compound	space group	system	method	remark	result	expt.
F$_5$Nb	No. 85	at 4.5 gigapascals	r2SCAN+D3(BJ)	-	electron band mass 2.46 m_0	-
Cu$_2$Si$_2$Zn	No. 12	(001) biaxial strain, ε$_∥$ = +2%, ε$_⊥$ = 0	DFT (PBEsol)	-	DOS within ~0.2 eV of E$_F$ 0.305 states/eV per atom; E$_{strained}$ − E$_{unstrained}$ 8.021 meV atom⁻¹; average in-plane stress (tensile positive) 4.323 GPa	-
As$_4$CaLaNi$_4$	No. 123	-	DFT (PBEsol)	-	lowest optical phonon frequency at Γ (imaginary shown as negative) 33.74 cm⁻¹	-
As$_2$Ni$_4$P$_2$PdRh$_3$	No. 38	-	HSE12	doubtful: it includes the strain energy of another functional's geometry	configurational energy (I4mm ordering taken as zero) -2.918 meV atom⁻¹	-
AgCo$_3$Ru	No. 160	at 2 gigapascals	DFT (PBEsol)	-	DOS within ~0.2 eV of E$_F$ 1.166 states/eV per atom; spin polarization ratio near the Fermi energy -34.16 %; largest local magnetic moment (spin contribution) 1.680 Bohr magnetons	-
MoSi2-type AlAu$_2$	No. 139	-	hybrid DFT (HSE06)	-	DOS within ~0.2 eV of E$_F$ 0.205 states/eV per atom; Fermi velocity averaged over the Fermi surface 13.30 10⁵ m/s	-
Au$_2$Cr	No. 139	-	hybrid DFT (HSE06)	-	DOS within ~0.4 eV of E$_F$ 0.268 states/eV per atom; largest local magnetic moment (spin contribution) 4.020 Bohr magnetons	-
P$_4$SSc$_5$	No. 139	at 6 gigapascals	PET-OMAD-S (machine-learned potential)	-	atomic volume 16.9 Å3/atom	-
Ge$_2$PdPtS$_6$	No. 8	-	hybrid DFT (HSE06)	-	calculated energy gap 2.18 eV	-
C2HCl5	Pnma	at 1 GPa	rVV10	-	electron band mass 2.26 m_0	-
C5H4I2OS2	C2/c	-	r2SCAN+D3(BJ)-ATM	-	calculated direct band gap 2.166 eV	-
AsPdYb	No. 189	at 4 gigapascals	TASK	doubtful: the pseudopotential, basis or grid may have caused an error	DOS within ~0.2 eV of E$_F$ 0.453 states/eV per atom	-
Pd$_5$TeV	No. 123	-0.75% [001] uniaxial strain	DFT (PBEsol)	-	atomic volume 16.4 Å3/atom	-
AlAs$_4$Ga$_6$N$_3$	No. 44	under +2.25% shear between [010] and [001]	N12	-	E$_{strained}$ − E$_{unstrained}$ 1.767 meV atom⁻¹; σ$_{shear}$ 1.491 GPa	-
ordered Ta$_{0.75}$Nb$_{0.25}$Ru	No. 139	-	PET-MAD-S 1.6 (machine-learned potential)	-	lowest optical phonon frequency at Γ (imaginary shown as negative) 85.03 cm⁻¹	-
Mg$_2$Se$_2$Sn$_3$Te$_3$	No. 71	-1.5% equibiaxial strain in (001)	hybrid DFT (HSE06)	-	lattice constant a 4.147 Å; b lattice parameter 6.101 Å; cell parameter along the c axis 21.59 Å; density 5.749 g/cm³; mean distance to the closest neighbouring atom 2.885 Å; shortest Te nearest-neighbour distance 2.983 Å	-
N$_2$STi$_2$	No. 36	+2% [001] uniaxial strain	hybrid DFT (HSE06)	-	calculated energy gap 2.19 eV	-
Co$_2$In$_3$Ni$_2$	No. 160	-	DFT (PBEsol)	-	atomic volume 15.5 Å3/atom	-
CaS$_6$SnSr$_4$	No. 12	-	DFT (r2SCAN)	doubtful	hole conductivity effective mass (directional harmonic mean) 2.675 m_0	-
Ir$_3$Re	No. 194	-	SevenNet-0 (machine-learned potential)	-	compression modulus 321 GPa	-
MoO$_2$Si	No. 156	at 2 gigapascals	r2SCAN+rVV10	-	DOS within ~0.2 eV of E$_F$ 0.294 states/eV per atom; Fermi velocity averaged over the Fermi surface 5.988 10⁵ m/s	-
CaMgO$_4$	No. 148	P$\bar{1}$ ordering, 50% unlike pairs	hybrid DFT (HSE06)	-	density 3.143 g/cm³; mean distance to the closest neighbouring atom 1.710 Å; lattice constant a 7.230 Å; cell parameter along the c axis 17.98 Å	-
Ca$_3$SeTe$_2$	No. 164	-	MVS	-	hole conductivity effective mass (directional harmonic mean) 0.412 m_0	-
C$_7$Pb$_8$Si	No. 156	at 2 gigapascals	rev-vdW-DF2	-	DOS within ~0.4 eV of E$_F$ 0.351 states/eV per atom	-
Cd4MgPbSe4Te2	Pmm2	at 3 GPa	AM05	-	calculated energy gap 0.90 eV	-
Ga2Al4P3As3	Pm	-1.5% biaxial strain in the (001) plane	DFT-LDA	-	electron band mass 0.33 m_0	-
AlCo$_2$Cu$_4$	No. 160	-	EAM (force field)	-	lowest optical phonon frequency at Γ (imaginary shown as negative) 38.15 cm⁻¹	-
fcc Ar	No. 225	-	rVV10	-	electron band mass 0.54 m_0	electron mass 0.45 m_e (solid, from Wannier series of methyl iodide impurity, impurity absorption spectra)
Ca$_2$O$_8$SeW	No. 13	uniaxial strain ∥ [100]: +2.25%, transverse dimensions constant	DFT (PBEsol)	-	electron band mass 1.04 m_0	-
WCr2PtN	P4/mmm	-	hybrid DFT (HSE06)	-	net magnetic moment μ 0.00 μB/atom	-
C18H4Cl4As4S4	P-1	at 2 GPa	MACE-MPA-0+D3(BJ) (machine-learned potential)	-	lowest optical phonon frequency at Γ (imaginary shown as negative) 63.73 cm⁻¹	-
C49 Si$_2$Zr	-	-1% equibiaxial strain in (010)	vdW-DF-cx	-	DOS within ~0.2 eV of E$_F$ 0.255 states/eV per atom	-